DFT results

Q: What does r²SCAN give for a (011)-oriented surface of cerussite (PbCO3) in Pnma?
A: The surface energy is 0.26 J/m².

Task: estimate the r²SCAN result for the (11-22) Hg3 Mg5 surface in P63/mcm.
Answer: surface energy 0.68 J/m²